crystal	space group	system	method	remark	calculated band gap in the photodiode [eV]
rhombohedral In3ScNa2K2O8	R-3m, #166	wavelength: 248, thickness: 2000, diameter: 50, bias: 3, gap: HSE06, bands: semilocal	HSE06, with r²SCAN's spin-orbit correction	-	3.99
rhombohedral CsGeCl3	-	wavelength: 430, thickness: 500, diameter: 20, bias: 1.2, gap: HSE06, bands: semilocal	HSE06, with r²SCAN's spin-orbit correction	-	2.34
orthorhombic Ga3GeSbAs2	Imm2, #44	wavelength: 850, thickness: 800, diameter: 10, bias: 2.8, gap: HSE06, bands: hse06	HSE06, with r²SCAN's spin-orbit correction	-	0.75
monoclinic As2O5	P21/c, #14	-	HSE06, with r²SCAN's spin-orbit correction	-	3.28
La2Mo3O12	C2/c	-	HSE06, with r²SCAN's spin-orbit correction	-	5.26
monoclinic Se8S	C2, #5	wavelength: 580, thickness: 500, diameter: 5, bias: 0, gap: HSE06, bands: semilocal	HSE06, with r²SCAN's spin-orbit correction	-	1.67
trigonal Ga2PSe	P-3m1, #164	wavelength: 430, thickness: 400, diameter: 20, bias: 0.8, gap: HSE06, bands: semilocal	HSE06, with r²SCAN's spin-orbit correction	-	1.39
ilmenite SnCdO3	R-3, #148	wavelength: 355, thickness: 2000, diameter: 80, bias: 5, gap: HSE06, bands: semilocal, shift: -0.7	HSE06, with r²SCAN's spin-orbit correction and a shift set by hand	with an input set by hand	2.26
InSiSe3	P-31m	wavelength: 470, thickness: 400, diameter: 20, bias: 0.8, gap: HSE06, bands: semilocal	HSE06, with r²SCAN's spin-orbit correction	-	1.62
orthorhombic CuBS2	Pca21, #29	wavelength: 343, thickness: 2000, diameter: 80, bias: 5, gap: HSE06, bands: semilocal	HSE06, without spin-orbit coupling	-	3.10
orthorhombic SnSrO3	Pnma, #62	wavelength: 248, thickness: 2000, diameter: 50, bias: 3, gap: HSE06, bands: semilocal	HSE06, with r²SCAN's spin-orbit correction	-	3.54
Sr2SnO4	P42/ncm	wavelength: 193, thickness: 2000, diameter: 80, bias: 5, gap: HSE06, bands: semilocal	HSE06, with r²SCAN's spin-orbit correction	-	4.57
orthorhombic ZnHgAsCl	Pna21, #33	wavelength: 355, thickness: 2000, diameter: 80, bias: 5, gap: HSE06, bands: semilocal	HSE06, with r²SCAN's spin-orbit correction	-	2.98
orthorhombic In2Y4O9	Cmc21, #36	wavelength: 213, thickness: 1200, diameter: 40, bias: 3, gap: HSE06, bands: semilocal	HSE06, with r²SCAN's spin-orbit correction	-	3.99
orthorhombic IrPSe	Pca21, #29	wavelength: 430, thickness: 400, diameter: 20, bias: 0.8, gap: HSE06, bands: semilocal	HSE06, with r²SCAN's spin-orbit correction	-	2.02
trigonal In2Lu4O9	P-3c1, #165	wavelength: 213, thickness: 1200, diameter: 40, bias: 3, gap: HSE06, bands: semilocal	HSE06, with r²SCAN's spin-orbit correction	-	4.06
CaAs2O6	P63/mcm	wavelength: 193, thickness: 2000, diameter: 80, bias: 5, gap: HSE06, bands: semilocal	HSE06, with r²SCAN's spin-orbit correction	-	5.65
rhombohedral Mg5SiAs2	R-3m, #166	wavelength: 850, thickness: 600, diameter: 5, bias: 1.2, gap: HSE06, bands: hse06	HSE06, with r²SCAN's spin-orbit correction	-	1.05
trigonal Y3CNS	P3m1, #156	wavelength: 850, thickness: 600, diameter: 5, bias: 1.2, gap: HSE06, bands: hse06	HSE06, with r²SCAN's spin-orbit correction	-	0.63
orthorhombic Ga6GeAs4Se5	Imm2, #44	wavelength: 580, thickness: 500, diameter: 5, bias: 0, gap: HSE06, bands: semilocal	HSE06, with r²SCAN's spin-orbit correction	-	1.26
hexagonal InGeAsS	P63mc, #186	wavelength: 580, thickness: 500, diameter: 5, bias: 0, gap: HSE06, bands: semilocal	HSE06, with r²SCAN's spin-orbit correction	-	1.20
Sb2TeSe2	R-3m	-	HSE06, with r²SCAN's spin-orbit correction	-	0.50
rhombohedral AlGe8As	R3m, #160	wavelength: 940, thickness: 800, diameter: 10, bias: 2.8, gap: HSE06, bands: hse06	HSE06, with r²SCAN's spin-orbit correction	-	0.65
chalcopyrite CuBSe2	-	wavelength: 412, thickness: 2000, diameter: 80, bias: 5, gap: HSE06, bands: semilocal	HSE06, with r²SCAN's spin-orbit correction	-	2.36
SbAsSe2S	P21/c	wavelength: 430, thickness: 500, diameter: 20, bias: 1.2, gap: HSE06, bands: semilocal	HSE06, with r²SCAN's spin-orbit correction	-	1.82
monoclinic SnZrO4	P2/c, #13	wavelength: 193, thickness: 1200, diameter: 40, bias: 3, gap: HSE06, bands: semilocal	HSE06, with r²SCAN's spin-orbit correction	-	4.13